Calculated properties

formula; symmetry; theory; result
Sc2S2Te; Immm; MACE-MPA-0 (machine-learned potential); "polycrystalline shear modulus in the Voigt-Reuss-Hill approximation 30.25 GPa; Hill-averaged Young's modulus 73.44 GPa; Poisson's ratio (Voigt–Reuss–Hill average) 0.214; speed of sound (longitudinal, polycrystalline) 4.751 km/s; speed of sound (shear waves, polycrystal) 2.866 km/s; Debye temperature ΘD from the average sound velocity 321.0 K"
PZT 75/25; Cm; Hartree-Fock; "polycrystalline shear modulus in the Voigt-Reuss-Hill approximation 67.00 GPa; Hill-averaged Young's modulus 171.0 GPa; Poisson's ratio (Voigt–Reuss–Hill average) 0.276"
AlIn3O4; Amm2; MACE-MPA-0+D3(BJ) (machine-learned potential); "polycrystalline shear modulus in the Voigt-Reuss-Hill approximation 24.55 GPa; Hill-averaged Young's modulus 67.42 GPa; highest phonon frequency at q = 0 for the cell used in the calculation 566.7 1/cm; mixing energy relative to InO and AlO in the I4/mmm structure -8.159 meV per atom; Poisson's ratio (Voigt–Reuss–Hill average) 0.373; speed of sound (longitudinal, polycrystalline) 4.780 km/s"
GaAl2NP2; Imm2; GGA-PBEsol; "polycrystalline shear modulus in the Voigt-Reuss-Hill approximation 57.36 GPa; Hill-averaged Young's modulus 145.7 GPa; Poisson's ratio (Voigt–Reuss–Hill average) 0.270; speed of sound (longitudinal, polycrystalline) 7.416 km/s; speed of sound (shear waves, polycrystal) 4.164 km/s; Debye temperature ΘD from the average sound velocity 539.7 K"